Calculated properties

r2SCAN gives ordered Mg2PdIn0.5Ga0.5 in P-6m2 an occupation n_4s per Ga atom of 1.5, a barycentre of the filled part of the Ga 4s band referenced to the Fermi energy of -6.23 eV, an occupation n_4p per Ga atom of 2.9 and a barycentre of the filled part of the Ga 4p band referenced to the Fermi energy of -2.54 eV.

r2SCAN predicts that Ce2VO2Se2 in C2/m has an occupation n_2p per O atom of 4.7, an O 2p-band center vs. VBM (occupied states) of -5.08 eV, an occupation n_4p per Se atom of 4.7 and a Se 4p-band center vs. VBM (occupied states) of -3.61 eV.

r2SCAN predicts that YMnZn11 in C2/m has an occupation n_4d per Y atom of 3.0, a barycentre of the filled part of the Y 4d band referenced to the Fermi energy of -2.16 eV, an occupation n_3d per Mn atom of 5.8, a barycentre of the filled part of the Mn 3d band referenced to the Fermi energy of -3.10 eV, an occupation n_3d per Zn atom of 10 and a barycentre of the filled part of the Zn 3d band referenced to the Fermi energy of -7.74 eV.

r2SCAN+rVV10 predicts that BaUI6 in Cc has an occupation n_5p per Ba atom of 6.0, a Ba 5p-band center vs. VBM (occupied states) of -13.05 eV, an occupation n_6d per U atom of 2.4, an occupation n_5f per U atom of 2.9, a U 5f-band center vs. VBM (occupied states) of -0.58 eV and an occupation n_5p per I atom of 5.3.

r2SCAN predicts that BaCm2Si3O10 in P2_1/m has an occupation n_5p per Ba atom of 5.9, a Ba 5p-band center vs. VBM (occupied states) of -11.35 eV, a number of electrons in occupied 6d states per curium atom of 1.1, a centre of the filled Cm 6d band with respect to the valence band maximum of -3.64 eV, a number of electrons in occupied 5f states per curium atom of 7.1 and a centre of the filled Cm 5f band with respect to the valence band maximum of -0.70 eV.

r2SCAN gives CoTi2S4 in Fd-3m an occupation n_3d per Co atom of 7.5, a barycentre of the filled part of the Co 3d band referenced to the Fermi energy of -2.80 eV, an occupation n_3d per Ti atom of 2.7, a barycentre of the filled part of the Ti 3d band referenced to the Fermi energy of -2.92 eV, an occupation n_3p per S atom of 4.7 and a barycentre of the filled part of the S 3p band referenced to the Fermi energy of -4.10 eV.

r2SCAN predicts that Ba3SrMo4O16 in P1 has an occupation n_5p per Ba atom of 5.9, a Ba 5p-band center vs. VBM (occupied states) of -9.62 eV, an occupation n_4d per Mo atom of 3.4, a Mo 4d-band center vs. VBM (occupied states) of -3.35 eV, an occupation n_2p per O atom of 4.9 and an O 2p-band center vs. VBM (occupied states) of -1.66 eV.

r2SCAN+U predicts that BaAg2NiF6 in P2_1/c has an occupation n_4d per Ag atom of 9.9, an Ag 4d-band center vs. VBM (occupied states) of -1.00 eV, an occupation n_5p per Ba atom of 5.9, a Ba 5p-band center vs. VBM (occupied states) of -10.71 eV, an occupation n_3d per Ni atom of 8.1 and a Ni 3d-band center vs. VBM (occupied states) of -2.20 eV.